At the r²SCAN on r²SCAN+rVV10 geometries level, a C atom (in C5H8O2; bonded to 3 H and C; one of 2 alike) of reacted acetylacetone (enol) (turned into C6H11O2 (with CH3 from the slab, on Si)) on low-cristobalite SiO2 (101) facet carrying trimethylsilyloxy groups at 2.4/nm² and OH at 2.4/nm² (at a coverage of 0.61/nm²) (remark: one of several forms of this termination; other products may be lower) shows a Bader charge of C (ground state) of 0.01 e, a Bader charge of C (with the core hole, counting its charge) of -1.14 e, an adsorbate's gain of Bader electrons with the core hole (which overstates the charge transfer) of 0.13 and a range of the initial-state C 1s shifts over the like atoms (highest less lowest) of 0.29 eV.